compound; symmetry; system; theory; remark; line resistivity at 295 K (5 nm CD, aspect ratio 1) [micro-ohm cm]; line resistivity at 295 K (10 nm CD, aspect ratio 1) [micro-ohm cm]; line resistivity at 295 K (20 nm CD, aspect ratio 1) [micro-ohm cm]
Pd3Be; Cmcm; (100) single crystal, transport along [001], fully diffuse surface scattering (p = 0); r²SCAN + a Boltzmann size-effect model; "not checked against measurements; its bulk resistivity comes from a calculation that missed its lab check"; 37.5; 23.0; 15.4